{"formula": "NpRh₂Si₂", "sg": "I4/mmm", "xc": "PBE", "density ρ [g/cc]": 10.03, "energy relative to competing phases [meV atom⁻¹]": -82, "energy of cohesion [eV/atom]": 5.94, "N(EF) [per eV per atom]": 1.14}
{"formula": "RbWO3", "sg": "Pm-3m", "xc": "r2SCAN", "E_form [eV/atom]": -2.2}